Al2Ga2P3As [Pm] (-1.6% uniaxial strain along [100]) was studied in r2SCAN+D4, where its hole effective mass (harmonic mean over directions) equals 0.338 m0. Within GLLB-SC, HfO2 [No. 137] (remark: doubtful) is found to have a hole effective mass (harmonic mean over directions) of 1.266 m0. Within PBE, a sheet of Pt3SSe5 (on the lattice of Sn3SSe5) is found to have a hole effective mass (harmonic mean over directions) of 0.828 m0. In6AlP7 [No. 119] was studied in LDA, where its hole effective mass (harmonic mean over directions) equals 0.160 m0. Within optB88-vdW, GeBi2Sb2Te7 [No. 156] is found to have a hole effective mass (harmonic mean over directions) of 0.099 m0. Within PW91, In2GaAlS6 [No. 187] is found to have a hole effective mass (harmonic mean over directions) of 0.824 m0. SnSi5Ge6 [Pm] (-1.6% uniaxial strain along [100]) was studied in LDA (remark: doubtful: the gap is so narrow that the bands may be inverted), where its hole effective mass (harmonic mean over directions) equals 0.149 m0. Cd5ZnS6 [No. 8] was studied in GLLB-SC, where its hole effective mass (harmonic mean over directions) equals 0.393 m0.